Simulation summary

compound & symmetry & theory & remark & E$_{form}$ [eV per atom] \\
\hline
CdMgRh$_8$Sn$_2$Zn$_4$ & #139 & DFT-LDA & doubtful: it includes the strain energy of another functional's geometry & -0.44 \\